Calculations on an O atom (bonded to 2 In and 1 Ga; 2.92 Å from the defect) at an O vacancy holding one H (charge -1; as H on metal; the missing O was bonded to 2 Ga and 2 Zn; nearest metals Ga at 1.8 Å, Zn at 2.5 Å, Ga at 2.9 Å, In at 3.3 Å and Zn at 3.5 Å) in amorphous InGaZnO4 of low density (5.24 g/cm³) with HSE06 on r2SCAN geometries (remark: such values missed their lab check; a learned potential made the glass; it may ionize in a larger cell; metals trap two of the electrons, and in HSE06 such forms are almost never as stable as charge +1; includes a lasting rearrangement of the glass; the sign means little, as η is near 1) yield a nuclear quadrupole coupling constant C_Q of ¹⁷O of -3.85 MHz.